Simulation summary

Y₅Pd₂In₄ (Pbam); r2SCAN; elastic constant (C11): 114 GPa; elastic constant (C12): 46.5 GPa; elastic constant (C13): 54.7 GPa; elastic constant (C22): 133 GPa; elastic constant (C23): 52.9 GPa; elastic constant (C33): 97.3 GPa